Computed values

We ran r2SCAN+rVV10//rev-vdW-DF2 on the reaction Al(N(CH3)2)2(iPr-amd)* → Al(N(CH3)2)(iPr-amd)* + N(CH3)2* on Al/Cu-terminated θ-CuAl2(101) (iPr-amd: N,N'-diisopropylacetamidinate) (remark: this method puts whole depositions too far uphill) and found that its energy change of the surface reaction, each species adsorbed on its own is -0.90 eV.
When N on O's site near the interface of amorphous HfO2 on amorphous InGaZn4O7 (0.2 Å into the amorphous InGaZn4O7 from interface 2, at a site bonded to 2 Hf + 1 Zn) is calculated with HSE06 (remark: one site in one model; this method missed its lab check), the Fermi-contact term A_iso for N-14, atom of highest spin density, q = 0 is 23.1 MHz.
We ran PBEsol ΔSCF on r2SCAN+rVV10 geometries on a C atom (in a molecule with no bond to the surface; bonded to 2 H, N and C; one of 2 alike) of intact adsorbed HNEt2 on α-cristobalite SiO2(101) with 4.9 single silanols per nm² (coverage 0.61 per nm²) (remark: not checked against measurements; at best metastable, as a reacted form is lower) and found that its core-level C 1s binding-energy shift (relative to C bonded to 2 H, N and C in gaseous HNEt2) is 0.13 eV.
When a freestanding 0.48-nm-diameter nanowire oriented along the [100] direction of cubic Au-Al compound AuAl2 (space group Fm-3m) (6 atoms per repeat, as Al4Au2) is calculated with RPBE on rescaled r2SCAN geometries, the Fermi-level DOS per atom is 0.512 states/(eV atom).
We ran harmonic transition-state theory on r2SCAN+rVV10//rev-vdW-DF2 on the reaction Si2H6* → 2 SiH3* on Ru/Si-terminated CsCl-type RuSi(110) precovered with 3.1 PF3 per nm² (0.97 nm² cell) (remark: the same calculation in rev-vdW-DF2 missed its lab check on clean surfaces' barriers; the barrier may be too low, as DFT didn't follow the whole path) and found that its log10 of the site-normalized backward rate constant in s⁻¹ at unit coverages, 300 °C is 1.4 and its log10(s_r) at 300 °C, with s_r the reactive sticking coefficient without blocking by the layer is 0.0.
When a Ga atom (bonded to 4 O at 1.80 to 1.88 Å) in amorphous InGaZnO_x (In/Ga/Zn molar ratio 4/1/1) (defect-free, quenched sample 5) is calculated with HSE06 on r2SCAN geometries (remark: such values missed their lab check; a learned potential made the glass), the ⁷¹Ga quadrupolar coupling constant C_Q is -18.7 MHz.
We ran TASK on r2SCAN+rVV10 geometries on (001)-oriented polar orthorhombic HfO2 (space group Pca2_1) between short-circuited (110)-oriented tungsten electrodes (8 cation planes thick, bcc W strained to fit the film, abrupt single-domain model, polarization counted from cubic fluorite, with 1/2 O added for each outermost cation at its top interface, polarized away from the top interface) (remark: not checked against measurements) and found that its out-of-plane electric field in the film (negative when opposite to the polarization) is 1.7 MV/cm.
We ran r2SCAN on Ag at the (11-21)[1-100] symmetric tilt boundary in hexagonal close-packed Ru (1.19 solute atoms per nm²) (remark: this method missed its lab check) and found that its ΔE_seg of the lowest-energy segregation site vs. the most stable bulk Ru site (negative = favourable) is -0.49 eV.
When an O atom (bonded to 2 In, 1 Ga and 1 Zn; 3.59 Å from the defect) at an O vacancy holding two H (charge +2; as one H on metal and a hydroxyl; the missing O was bonded to 3 In and 1 Zn; nearest metals In at 2.1 Å, In at 2.2 Å, Zn at 2.7 Å, In at 2.7 Å and Zn at 2.9 Å) in amorphous In-Ga-Zn oxide (In:Ga:Zn = 3:1:1) is calculated with r2SCAN (remark: not checked against measurements; a learned potential made the glass; without the cell's charged background, about 0.2 eV higher per unit of positive charge; with the core hole its sign may differ), the initial-state ΔBE(O 1s) vs. the O mean in the defect-free film is -0.06 eV and the initial-state oxygen 1s core-electron binding energy minus that of the same atom without the defect is 0.02 eV.
When an initially bare α-MoO3(010) slab carrying 5.4 adsorbed HF per nm² (1.29 nm² cell) is calculated with rev-vdW-DF2//r2SCAN+rVV10 (remark: a rebuilt layer, which a real surface needn't reach; the slab may be too thin), the vacuum potential energy step change from the unmodified surface, relative to the deep-slab potential is -0.86 eV.
We ran B2GP-PLYP-D3(BJ)//ωB97X-D3(BJ) on cleavage of the Sc(OAc)2–OAc bond in gas-phase Sc(OAc)3 (remark: not checked against measurements) and found that its bond cleavage energy at 0 K is 5.89 eV.
We ran ωB97X-D3(BJ) on the transition structure for formation of WHBr4 and SiBr(CH3)3 via gas-phase ligand exchange of WBr5 with SiH(CH3)3 (doublet path) and found that its imaginary frequency ν‡ (absolute value) is 132 cm-1, its length of the additional W-Si bond between the two reactants is 3.30 Å, its MBO(W–Si) for the additional bond between reactants 1 and 2 is 0.14, its Hirshfeld fragment charge (first reactant) is -0.13 e and its net unpaired spin population on the atoms from the first reactant is 1.00.
We ran r2SCAN on the bcc W Σ13 (510)[001] symmetric tilt grain boundary containing F (one solute atom per 0.77 nm²) (remark: only its sign was checked against measurements; the fracture surfaces are metastable) and found that its Rice-Wang change in work of separation per solute atom, solute at its most stable site on either fracture surface (negative if embrittling) is -3.54 eV and its change in work of separation per unit area (solute at its most stable site on either fracture surface) is -0.74 J m-2.
We ran r2SCAN molecular dynamics on the recoil ejection of SiHCl2 from the surface of HCl-treated Si(111) (starting termination of one H per top Si, uptake of 5.2 HCl per nm²) (kick along the outward normal to the group SiHCl2 as a whole, which has 1 Si-Si bond to the surface and whose Si lies 2.82 Å below the highest atom, 1.15 nm² cell at 0 K, one trajectory after a recoil of 4.954 eV) and found that its maximum attractive force on the departing SiHCl2 is 2.12 eV/Å, its SiHCl2 displacement along the outward normal at peak force is 0.910 Å, its emission angle θ with respect to the surface normal as the SiHCl2 comes clear is 44 °, its lateral center-of-mass kinetic energy of SiHCl2 upon detachment from the surface is 0.06 eV, its rotation-vibration kinetic energy of the SiHCl2 fragment as it breaks free of the surface is 0.06 eV and its E_kin of the slab at the instant the ejected SiHCl2 clears the surface is 0.95 eV.
We ran DD-RSH-CAM on Mn on Si's site in Si2CN4 (space group Aea2) (remark: less sure for a partly filled d or f shell; this method missed its lab check) and found that its (+/0) defect level above the top of the valence band is 1.14 eV, its donor ionization energy (+/0) is 6.32 eV, its acceptor ionization energy (0/-) is 1.83 eV, its (0/-) defect level below the bottom of the conduction band is 5.63 eV, its (-/2-) defect level above the top of the valence band is 3.32 eV and its (-/2-) defect level below the bottom of the conduction band is 4.14 eV.
We ran RPBE//rev-vdW-DF2 on the reaction Ir(hfac)(CO)2(g) + 1/2 Si2H6(g) → Ir(s) + SiH3OC(CF3)(CHC(CF3)(O))(g) + 2 CO(g) (hfac: hexafluoroacetylacetonate) (remark: this method missed its lab check, putting depositions too far uphill) and found that its electronic energy of reaction is 1.11 eV, its free energy change of the reaction at 200 °C, 1 bar of each gas is -0.09 eV, its free energy change of the reaction at 300 °C, 1 bar of each gas is -0.33 eV and its free energy change of the reaction at 400 °C, 1 bar of each gas is -0.56 eV.
When the in-layer B interstitial defect in free-standing ML 1T-PtSe2 is calculated with HSE06 (remark: such values missed their lab check), the (+/0) defect level above the top of the valence band is 0.38 eV, the donor ionization energy (+/0) is 1.59 eV, the defect level ε(+1/0) with respect to the vacuum level is -5.75 eV, the acceptor ionization energy (0/-) is 1.47 eV, the (0/-) defect level below the bottom of the conduction band is 0.51 eV and the defect level ε(0/-1) with respect to the vacuum level is -4.66 eV.
We ran r2SCAN on substitutional silicon on the hafnium site in ferroelectric orthorhombic HfO2 (net spin 1 μB at charge +1 and 0 μB at charge 0) (remark: from an extrapolated curve; such barriers missed their lab check, and real ones can be far lower) and found that its nonradiative electron capture barrier in the Marcus approximation, charge state +1 before capture is 1.99 eV, its classical hole-capture energy barrier from the crossing of the configuration-coordinate curves, initial charge 0 is 0.20 eV and its hole capture barrier from Marcus theory (initial charge state 0) is 0.21 eV.
We ran ωB97M-V//r2SCAN+rVV10 on the reaction GeH4(g) + H* → GeH3* + H2(g) (exchange with a surface group; the molecule's H atom bonds to the surface group's H atom, and the rest of the molecule stays on the surface) at a surface N adatom on H-covered AlN(0001)-2×2 with N adatoms (1.00 nm² cell) (remark: not checked against measurements; other bonds change too; the product isn't quite the equation's) and found that its reaction energy ΔE, separated reactants → separated products is 2.41 eV and its desorption energy of the volatile product is 0.10 eV.
When Mn at the grain boundary of a Σ13 (510)[001] symmetric tilt bicrystal of bcc Mo (1.32 solute atoms per nm²) is calculated with r2SCAN (remark: this method missed its lab check), the ΔE_seg of the lowest-energy segregation site vs. the most stable bulk Mo site (negative = favourable) is -0.41 eV.
When a single Ti adatom on Au(111) is calculated with r2SCAN+rVV10 (remark: the adatom is metastable, as it's lower once it enters or rearranges the surface), the energy change on swapping places with a surface atom is -1.451 eV.
We ran rev-vdW-DF2 on the band of the antisymmetric Mg-F stretch of F bonded to three Mg (mixed with the Mg-F stretch of F bonded to three Mg; motion of the slab's own bonds; 15 modes per cell) on fluorinated MgO(111), with 13.1 bridging F per nm² (0.9 nm² cell) (remark: such values missed their lab check in r2SCAN+rVV10) and found that its intensity-weighted mean harmonic frequency is 403 cm-1.
When the gas-phase dissociative electron attachment e⁻ + AlMe2(NHtBu) → AlMe2 + NHtBu⁻ is calculated with CCSD(T)//ωB97X-D3(BJ) (remark: not checked against measurements), the 0 K thermochemical threshold energy is 3.63 eV.
We ran r2SCAN+rVV10 on non-polar orthorhombic (Pbcn) HfO2 with C on 1.56% of the anion sites and compensating vacancies on 1.56% of the O sites (stress-free, Hf32CO62 cell) (remark: not checked against measurements) and found that its calculated band gap E_g (counting any defect levels) is 2.3 eV.